Computed values

gas-phase electron-impact dissociative ionization e + AlF2 → AlF⁺ + F + 2e; r2SCAN-D4//ωB97X-D3(BJ) (remark: not checked against measurements); thermodynamic threshold energy at 0 K: 14.21 eV
gaseous RuH(BH2O)F4; ωB97X-V (remark: spin-contaminated; a species has a lower, rearranged form); total dipole moment: 3.60 D
Y2Si2O7 with an amorphous structure, reaction Y-O + H2O → Y-OH + H-O of one molecule with one Y-O bond, for one 2.32 Å bond chosen for a low-energy transition state, attacked Y bonded to 8 O, leaving O bonded to 1 Si and 2 Y at 100° and 163° to that bond; r2SCAN on r2SCAN+rVV10 geometries (remark: the same calculation in r2SCAN+rVV10 missed its lab check on reaction energies; a learned potential made the glass; other bonds change too; the search is unsure in glasses with a metal; the attacked bond doesn't fully break); E(product) − E(empty glass) − E(free molecule): -1.26 eV
Zr(OH) + F⁻ channel of DEA to gaseous ZrF(OH); PBE0-D3(BJ)//ωB97X-D3(BJ) (remark: not checked against measurements; a ground state's spin is unsure); thermodynamic threshold energy at 0 K: 3.52 eV
amorphous Al2O3 surface at a coverage of 7.2 OH per nm², surface Al atom (bonded to 5 O, and to F of the adsorbate; 2.0 Å below the adsorbate-free surface's top heavy atom) beside intact adsorbed TaF5, θ = 0.90 nm⁻²; HSE06 ΔSCF on r2SCAN+rVV10 geometries (remark: its lab check passed, but had no case like this; one small patch, and a learned potential made the glass; the surface is metastable, as it has a lower form; a bond of the surface opens); Al 2p3/2 BE shift from the substrate signal: 0.52 eV
pair of neutral Ni and Mo atoms in vacuum, most stable electronic state found, E = 0 for the dissociated atoms; scalar-relativistic CCSD(T) (remark: not checked against measurements; less sure, as one determinant describes the pair poorly); interaction energy ΔE_int at 0.9 Å: 178.6 eV; interaction energy ΔE_int at 1 Å: 107.4 eV; interaction energy ΔE_int at 1.1 Å: 65.02 eV; interaction energy ΔE_int at 1.2 Å: 39.12 eV; interaction energy ΔE_int at 1.3 Å: 23.22 eV; interaction energy ΔE_int at 1.6 Å: 4.029 eV
amorphous oxide with a metal composition of In:Ga:Zn = 1:3:2, O atom (of those within 4 Å) whose 1s level changes most at an O vacancy (charge 0); r2SCAN with a full core hole (remark: such values missed their lab check; a learned potential made the glass); average shift in the center of gravity of the O K-edge absorption spectrum relative to the same atom without the defect (16 sites): -0.02 eV; minimum signed shift among 16 sites of the O K-edge NEXAFS centroid from that of the same atom in the defect-free cell: -0.38 eV; O K-edge XAS center-of-mass shift relative to the same atom with no defect (top of the range over 16 sites): 0.40 eV; site-to-site variation in the centroid shift of the oxygen K-edge absorption spectrum (1σ, 16 sites): 0.20 eV; O K-edge absorption centroid shift relative to the same atom without the defect, averaged over the 4 sites coordinated by 2 Ga and 1 Zn: 0.10 eV; O K-edge absorption centroid shift relative to the same atom without the defect, averaged over the 3 sites coordinated by 1 Ga and 3 Zn: 0.04 eV
AlMe3 adsorbed on the bare ruthenium (0001) surface, associative (non-dissociative) adsorption at 0.99 nm⁻²; r2SCAN+rVV10 (remark: this method missed its lab check; counts from the monomer, though the vapour can be largely dimers; at best metastable, as a reacted form is lower in r2SCAN+rVV10); Ead (negative values indicate attraction to the surface): -2.29 eV
Mo(CH3)Cl3* fragmentation step giving MoCl3* + CH3* on an Mo(110) slab; harmonic transition-state theory on optB88-vdW//rev-vdW-DF2 (remark: the same calculation in rev-vdW-DF2 missed its lab check on barriers; further bonds break past the saddle); log₁₀(k_−1/s⁻¹), reverse step, per site with θ = 1 for each reacting adsorbate, T = 300 °C: 13.1
polar o-Hf0.5Zr0.5O2 with 9.38% of the cations replaced by Mn and 4.69% of the O sites left vacant as compensation, no applied stress, one SQS realization with cell contents Zr15Hf14Mn3O61; GGA-PBEsol (remark: not checked against measurements); unit-cell parameter a: 5.207 Å; cell length b: 5.040 Å; unit-cell edge c: 5.068 Å
amorphous InGaZnO4, O atom (bonded to 2 Ga and 2 Zn at 1.88 to 2.07 Å), defect-free, quenched sample 4; r²SCAN (remark: such values missed their lab check; a learned potential made the glass); electric quadrupole coupling constant C_Q of the O-17 nucleus: 4.09 MHz; electric-field-gradient (EFG) asymmetry η: 0.31
a-SiO2 with a surface OH coverage of 4.1 per nm², reaction O-H* + HfCp2Cl2 → O-Hf(C5H5)Cl2* + CpH (HfCp2Cl2 = dichlorobis(cyclopentadienyl)hafnium) at a full inhibitor layer of (dimethylamino)trimethylsilane (bound by SiMe3(NMe2) + H* → SiC3H9* + C2H7N; 2.8 per nm²), less one molecule per cell,, 10 Pa gas pressure, 1.45 nm² cell; transition-state theory on optB88-vdW//r2SCAN+rVV10 (remark: not checked against measurements; one patch of a glass that a learned potential made; the slab has a lower form; with estimated vibrations); lg(r_net / s⁻¹) per site, competing pathways excluded, T = 150 °C: -13.9; lg(r_net / s⁻¹) per site, competing pathways excluded, T = 250 °C: -11.9; lg(r_net / s⁻¹) per site, competing pathways excluded, T = 350 °C: -10.5
Σ7 (111) twist grain boundary in diamond-cubic Ge; r²SCAN (remark: may depend on the cell's size); largest cavity radius, center to nearest nucleus: 2.70 Å
wurtzite Al0.83Sc0.17N with O on 6.25% of the anion sites and compensating vacancies on 2.08% of the cation sites, stress-free, one quasi-random Al39Sc8N45O3 cell; r2SCAN+rVV10 (remark: this method missed its lab check); ε∞ perpendicular to c: 4.47; ε∞ (E ∥ c): 4.72
clean C54-TiSi2(001) slab, F atom (bonded to Ti of the surface) of reacted octafluorocyclobutane (split into F (on Ti), C4F5 (on Ti) and 2 × F (on Si and Ti)), θ = 0.64 nm⁻²; PBEsol ΔSCF on r2SCAN+rVV10 geometries (remark: not checked against measurements; the thin slab distorts; the surface is metastable, as it has a lower form; other products may be lower); ΔBE(F 1s) vs. F bonded to C in C4F8(g) (adsorbate-free surface work function Φ added): -7.20 eV
hydroxyl-terminated monoclinic HfO2(-111) with 2.3 terminal and 2.3 bridged OH per nm², loss peak (mostly the O-H stretch of OH bonded to Hf) in the infrared difference spectrum (after less before, reacting groups only, field normal to the surface, 20 cm-1 line width) of the step O-H* + Hf(OMe)4 → O-Hf(OMe)3* + MeOH, simulation cell of 1.3 nm²; r2SCAN+rVV10 (remark: such values missed their lab check in r2SCAN+rVV10; the product may have lower forms); harmonic vibrational wavenumber ν̃: 3809 cm-1
an isolated pair of neutral Nb and Au atoms, lowest electronic state found, relative to the separate atoms; scalar-relativistic LDA (remark: not checked against measurements); interaction energy ΔE_int at 0.8 Å: 687.6 eV; interaction energy ΔE_int at 0.9 Å: 412.0 eV; interaction energy ΔE_int at 1 Å: 251.3 eV; interaction energy ΔE_int at 1.1 Å: 155.7 eV; interaction energy ΔE_int at 1.2 Å: 97.34 eV; interaction energy ΔE_int at 1.3 Å: 61.02 eV
TiCl4* + AlH3* → AlH3Cl* + TiCl3* step on the (110) surface of Al3Ti with Al termination; rev-vdW-DF2; length of the breaking Ti-Cl bond in the transition state: 3.16 Å; Cl–Al distance in the transition state, forming bond: 2.49 Å; ν‡ (magnitude of the imaginary frequency, fixed slab): 79 cm-1; net Bader charge of the adsorbate at the transition state: -2.85 e; zero-point energy correction to the forward activation energy: -0.03 eV
cubic RuTi (Pm-3m), W diffusing by the vacancy mechanism, substitutional on the Ru site, paired with a Ru vacancy, chemical potentials limited by the elemental phases or spontaneous vacancy formation, competing compounds neglected; r²SCAN (remark: this method missed its lab check; an upper bound; diffusion in real samples may be far faster); Q with thermal equilibrium vacancies (Ru-rich limit): 7.20 eV; Q with thermal equilibrium vacancies (Ti-rich limit): 5.50 eV
polar o-Hf0.5Zr0.5O2 with 6.25% of the cations replaced by Ca and 3.12% of the O sites left vacant as compensation, ε_biax = 0%, (001) film, one Hf15Zr15Ca2O62 SQS, monodomain, axes: 1 long, 3 along P (P = 0 in fluorite); r2SCAN+rVV10 (remark: not checked against measurements); effective piezoelectric coefficient d33,f of a clamped film along the film normal: -3.22 pm/V
4H-CSi (P63mc), Be(C), polytype 4H, cubic (k) C site, charge state -2, N_def = 1E20 cm^-3, direction-averaged, carrier scattering of phonons omitted; PBEsol (partly with r2SCAN force constants) + T-matrix and Boltzmann transport (remark: the same calculation in r2SCAN missed its lab check on dopants that give free carriers; the change in the bonds probably reaches beyond the atoms calculated); lattice thermal conductivity at 300 K with defect scattering from the mass difference only: 423 W m⁻¹ K⁻¹
amorphous GaZnO_x (Ga/Zn = 1/1), O atom (bonded to 2 Ga and 1 Zn at 1.83 to 2.00 Å) (the higher in coupling of 2 such), sample 1, generated by quenching, no defect introduced; r²SCAN (remark: such values missed their lab check; a learned potential made the glass); electric quadrupole coupling constant C_Q of the O-17 nucleus: 5.85 MHz; electric-field-gradient (EFG) asymmetry η: 0.36
gas-phase reaction TaF4(OH) → TaF4 + OH; r2SCAN-D4//PBE0-D3(BJ) (remark: not checked against measurements); bond dissociation energy at 298 K (as an enthalpy): 480.1 kJ/mol
the gas-phase dissociative electron attachment e⁻ + VO2Cl → VOCl + O⁻; CCSD(T)//ωB97X-D3(BJ) (remark: not checked against measurements; some of this molecule's thresholds have a large triples correction); thermodynamic threshold energy at 0 K: 4.42 eV